Within PET-MAD-S 1.6 (machine-learned potential), Au2 Ga2 Y1 in I4/mmm is found to have an E_form of -0.64 eV per atom.